Nb2Co3Pt2 (C2/m) | r2SCAN meta-GGA | average QTAIM charge of Nb: 1.35 e | average QTAIM charge of Co: -0.20 e | average QTAIM charge of Pt: -1.05 e
Pd3ZrHf2 (P4/mmm, no. 123) | r2SCAN meta-GGA | magnetic moment per atom: 0.08 μ_B/atom
Pd2Cu2Zn3 (C2/m) | r2SCAN meta-GGA | volume: 13.3 Å^3/atom
SrSO4 (Pnma, no. 62) | r2SCAN shifted to the HSE06 gap | long-wavelength index of refraction: 1.61 | electronic dielectric constant: 2.59 | refractive index at 589 nm: 1.62 | birefringence Δn at long wavelengths: 0.016 | 589 nm birefringence: 0.017 | Abbe number: 82 [experiment: refractive index 1.622 (celestine), size of the birefringence 0.009 (celestite, single crystal, at 589 nm)]
Ti6C2ON3 (C2/m, no. 12) | r2SCAN meta-GGA | spectral extent of optical hyperbolicity: 0.00 eV | mean imaginary part of the interband dielectric function from 800 to 2500 nm: 41
TiCrCo (Imma) | r2SCAN meta-GGA | V_zz(Ti): -1.23 ×10²¹ V/m² | η_Q(Ti): 0.59 | absolute value of eQV_zz/h at the titanium nucleus: 7.33 MHz | position of the highest-frequency peak in the titanium NQR spectrum: 1.51 MHz | V_zz(Cr): 2.61 ×10²¹ V/m² | η_Q(Cr): 0.99
Ca3Ac2PuN6 (C2/m) | r2SCAN meta-GGA | magnetic moment per atom: 0.00 μ_B/atom
Pd5InSn (P4/mmm) | r2SCAN meta-GGA | perceptual lightness L*: 85 | a*: 0.00 | colour coordinate b*: 6 | CIE 1976 a,b chroma: 6